| compound | space group | method | result |
|---|---|---|---|
| Ir2SiS3 | P21, No. 4 | hybrid DFT (HSE06) | computed smallest valence-to-conduction band separation at the same k-point 1.55 eV; bandgap calculated with spin–orbit coupling (SOC) 0.37 eV; volumetric mass density 9.28 g/cc; decomposition energy ΔEd (compound minus competing phases) 14 meV per atom |
| HgZnSe2 | P3221, No. 154 | HSE06+D3 | computed smallest valence-to-conduction band separation at the same k-point 1.72 eV; bandgap calculated with spin–orbit coupling (SOC) 1.58 eV; volumetric mass density 7.81 g/cc; decomposition energy ΔEd (compound minus competing phases) 85 meV per atom |
| Cs4AgCdSnSb | Cm | hybrid DFT (HSE06) | computed smallest valence-to-conduction band separation at the same k-point 0.90 eV |
| BiNi2ScO6 | R3, No. 146 | r²SCAN+U | computed smallest valence-to-conduction band separation at the same k-point 1.62 eV |